Calculated properties

YbZr(PO4)2 (C2) was studied in r2SCAN meta-GGA, where its m(Zr) equals 0.14 μ_B.
CuCN2 (No. 63) was studied in r2SCAN meta-GGA, where its G equals 24.2 GPa, its Young's modulus E equals 63.3 GPa, its Poisson ratio equals 0.31, its calculated density equals 3.92 g/cc, its inverse volume compressibility equals 38.5 GPa and its universal elastic anisotropy index equals 10.
Within r2SCAN meta-GGA, PbZrO3 (No. 99) is found to have a bandgap (r2SCAN, SOC not included) of 2.60 eV.
MgRuSn (P4/nmm) was studied in r2SCAN meta-GGA, where its average interband ε₂ between 800 and 2500 nm equals 26.
Nb2Pd9Te (No. 123) was studied in r2SCAN meta-GGA, where its enthalpy of formation equals -0.35 eV atom⁻¹.
Within r2SCAN meta-GGA, La2PtAu2 (No. 12) is found to have an ε2^inter(3 eV) of 11 and an ε2^inter(5 eV) of 7.0.
Within r2SCAN+U+rVV10, WCl5 (C2/m) is found to have a dNN(W–Cl) of 2.27 Å.
Within r2SCAN meta-GGA, monoclinic Li3In2(PO4)3 is found to have an O 2p PDOS per atom integrated over occupied states of 5.0 and a mean energy of the filled oxygen 2p states measured from the valence band edge of -2.57 eV.
Within r2SCAN meta-GGA, ZnVTeO6 (No. 15) is found to have an electron effective mass of 2.90 mₑ.
Within r2SCAN meta-GGA, RhAgZn6 (No. 25) is found to have a nearest-neighbour Zn–Zn distance of 2.55 Å, a dNN(Rh–Zn) of 2.62 Å and a dNN(Ag–Zn) of 2.68 Å.
Ba5AgAu4 (No. 123) was studied in r2SCAN meta-GGA, where its G equals 14.1 GPa, its Young's modulus E equals 37.1 GPa, its Poisson ratio equals 0.32, its calculated density equals 8.21 g/cc, its inverse volume compressibility equals 34.2 GPa and its universal elastic anisotropy index equals 0.09.
WPd2Cu (No. 123) was studied in r2SCAN meta-GGA, where its calculated E_gap with SO coupling equals 0.00 eV.